First-principles data

WMoTe2S2, two-dimensional crystal, both in-plane lattice constants changed by +2.4% by optB88-vdW => WF 4.82 eV